DFT results

Formula; Space group; Case; Method; Remark; Result
hydroxyl-covered (0001) face of alpha-Al₂O₃ bearing 15.3 bridged OH groups per square nanometre; -; "Si atom (in a molecule with no bond to the surface; bonded to N and 3 C) of intact adsorbed trimethyl(pyrrolidino)silane, coverage 0.73 × 10¹⁴ cm⁻²"; r²SCAN on r²SCAN+rVV10 geometries; -; "Bader charge of Si (ground state) 2.87 e; Bader charge of Si (with the core hole, counting its charge) 2.13 e; adsorbate's gain of Bader electrons with the core hole (which overstates the charge transfer) 0.06"
4H-silicon carbide; No. 186; Si_C–Fᵢ center, 4H phase, q = +3, C lattice site with 4 C–Si distances of 1.89 Å; r²SCAN; -; "Bader charge of Si (one atom 0.9 Å from the defect's centre) 0.39 e; Bader charge of Si (one atom 2.3 Å from the defect's centre) 2.74 e; Bader charge of Si (mean over 2 atoms 2.4 Å from the defect's centre, the lower in value of 2 sorts there) 2.52 e; Bader charge of Si (one atom 2.4 Å from the defect's centre, the higher in value of 2 sorts there) 2.80 e; Bader charge of C (one atom 2.4 Å from the defect's centre) -2.74 e; Bader charge of C (mean over 2 atoms 2.8 Å from the defect's centre) -2.73 e"
β-Si₃N₄(0001) termination carrying 6.0 NH₂ + 6.0 NH per nm²; -; "Si atom (in Cl4H3N2Si2; bonded to N, Cl and Si, and to N of the surface) of the adsorbed product of the step N-Si(SiCl3)Cl2* + N2H4 → N-Si(SiCl3)Cl(NHNH2)* + HCl (earlier: Si2Cl6 binds at N-H and loses Cl as HCl; SiCl3 = trichlorosilyl), coverage 0.67 × 10¹⁴ cm⁻²"; r²SCAN on r²SCAN+rVV10 geometries; the product may have lower forms; "Bader charge of Si (ground state) 2.72 e; Bader charge of Si (with the core hole, counting its charge) 1.81 e; adsorbate's gain of Bader electrons with the core hole (which overstates the charge transfer) 0.34"
bare silicon (111) in the adatom and rest-atom (2×2) reconstruction; -; "surface Si atom (bonded to 3 Si, and to Cl of the adsorbate; 1.2 Å below the adsorbate-free surface's top heavy atom) beside reacted MoO2Cl2 (split into ClMoO2 (on Si) and Cl (on Si)), coverage 0.65 × 10¹⁴ cm⁻²"; r²SCAN on r²SCAN+rVV10 geometries; "the real surface's full reconstruction is left out; other products may be lower; less sure, as electrons probably drifted into a level that the hole pulls down"; Bader charge of Si (with the core hole, counting its charge) -0.63 e
pristine Si₀.₅Ge₀.₅(100) with buckled dimers in a p(2×2) arrangement; -; "surface Si atom (bonded to Si and 2 Ge, and to Cl and Ti of the adsorbate; 0.7 Å below the adsorbate-free surface's top heavy atom) beside reacted TiCl4 (split into Cl3Ti (on Ge and Si) and Cl (on Si)), coverage 0.82 × 10¹⁴ cm⁻²"; r²SCAN on r²SCAN+rVV10 geometries; "one random arrangement of the alloy; other products may be lower"; "Bader charge of Si (ground state) 0.36 e; Bader charge of Si (with the core hole, counting its charge) -0.39 e"
bare (010) surface of NiSi (space group Pnma, b < a and b < c); -; "surface Si atom (bonded to 4 Ni and Si, and to O of the adsorbate; 0.1 Å above the adsorbate-free surface's top heavy atom; one of 3 alike) beside intact adsorbed Ti(OMe)4, coverage 0.89 × 10¹⁴ cm⁻²"; r²SCAN on r²SCAN+rVV10 geometries; "the thin slab distorts; the surface is metastable, as it has a lower form; partly dissociated, with a bond stretched by over 18%"; "Bader charge of Si (ground state) 0.94 e; Bader charge of Si (with the core hole, counting its charge) 0.24 e; range of the initial-state Si 2p3/2 shifts over the like atoms (highest less lowest) 0.08 eV"
H/Ge(100)-(2×1) (1 ML, one H per dimer atom); -; "Si atom (in C4H12NSi; bonded to 2 H and N, and to Ge of the surface) of the adsorbed product of the step Ge-H* + SiH2(NEt2)2 → Ge-SiH2(NEt2)* + HNEt2, coverage 0.78 × 10¹⁴ cm⁻²"; r²SCAN on r²SCAN+rVV10 geometries; the product may have lower forms; "Bader charge of Si (ground state) 2.30 e; Bader charge of Si (with the core hole, counting its charge) 1.50 e; adsorbate's gain of Bader electrons with the core hole (which overstates the charge transfer) 0.75"
hafnium silicate (HfSiO₄); No. 141; Y_Hf–Hᵢ center, charge state 0; r²SCAN; -; Bader charge of Si (one atom 3.6 Å from the defect's centre) 3.18 e
clean CoSi₂(111) with the surface stacking sequence Si/Co/Si; -; Si atom (bonded to 3 H and N) of intact adsorbed SiH3(NMe2), coverage 0.91 × 10¹⁴ cm⁻²; r²SCAN on r²SCAN+rVV10 geometries; at best metastable, as a reacted form is lower; "Bader charge of Si (ground state) 2.69 e; Bader charge of Si (with the core hole, counting its charge) 1.81 e; adsorbate's gain of Bader electrons with the core hole (which overstates the charge transfer) 0.50"
clean, distorted cubic TaN(100) surface; -; "Si atom (in C3H9Si; bonded to 3 C, and to N of the surface) of reacted SiMe3(OMe) (split into C3H9Si (on N) and CH3O (on Ta)), coverage 0.65 × 10¹⁴ cm⁻²"; r²SCAN on r²SCAN+rVV10 geometries; "the thin slab distorts; the surface is metastable, as it has a lower form; other products may be lower"; "Bader charge of Si (ground state) 2.84 e; Bader charge of Si (with the core hole, counting its charge) 2.11 e; adsorbate's gain of Bader electrons with the core hole (which overstates the charge transfer) 0.61"
pristine InP(110); -; "Si atom (in Cl3Si; bonded to 3 Cl, and to P of the surface) of the adsorbed product of the step Si2Cl6 → SiCl3* + SiCl3* (SiCl3 = trichlorosilyl), coverage 0.68 × 10¹⁴ cm⁻²"; r²SCAN on r²SCAN+rVV10 geometries; the product may have lower forms; "Bader charge of Si (ground state) 2.62 e; Bader charge of Si (with the core hole, counting its charge) 1.57 e; adsorbate's gain of Bader electrons with the core hole (which overstates the charge transfer) 1.04"
bare monoclinic HfO2(001); -; Si atom (bonded to 3 Cl and Si, and to 2 O of the surface) of intact adsorbed Si2Cl6, coverage 0.95 per nm²; r²SCAN on r²SCAN+rVV10 geometries; "the surface is metastable, as it has a lower form; at best metastable, as a reacted form is lower"; "Bader charge of Si (ground state) 2.77 e; Bader charge of Si (with the core hole, counting its charge) 1.97 e; adsorbate's gain of Bader electrons with the core hole (which overstates the charge transfer) 0.43"
siloxane-bridged α-quartz SiO₂(0001), bare; -; "surface Si atom (bonded to 3 O, and to N of the adsorbate; 0.1 Å below the adsorbate-free surface's top heavy atom) beside the adsorbed product of the step SiMe3(NMe2) → SiMe3* + NMe2*, coverage 0.70 × 10¹⁴ cm⁻²"; r²SCAN on r²SCAN+rVV10 geometries; the product may have lower forms; "Bader charge of Si (ground state) 3.15 e; Bader charge of Si (with the core hole, counting its charge) 3.23 e"
clean Cu(111); -; Si atom (bonded to 3 H and N, and to 2 Cu of the surface) of intact adsorbed SiH3(NMe2), coverage 1.14 × 10¹⁴ cm⁻²; r²SCAN on r²SCAN+rVV10 geometries; -; "Bader charge of Si (ground state) 2.27 e; Bader charge of Si (with the core hole, counting its charge) 1.23 e; adsorbate's gain of Bader electrons with the core hole (which overstates the charge transfer) 1.02"
pristine MgO(100); -; Si atom (bonded to 4 O, and to O of the surface) of intact adsorbed Si(OEt)4, coverage 0.71 × 10¹⁴ cm⁻²; r²SCAN on r²SCAN+rVV10 geometries; -; "Bader charge of Si (ground state) 3.19 e; Bader charge of Si (with the core hole, counting its charge) 3.28 e; adsorbate's gain of Bader electrons with the core hole (which overstates the charge transfer) 0.24"
V2N; P-31m; Si on V's site; r²SCAN; -; "Bader charge of Si 0.54 e; magnetic moment of Si 0 μB; relaxation volume -0.3 Å³; shortest Si-N distance 2.05 Å; shortest Si-V distance 2.62 Å"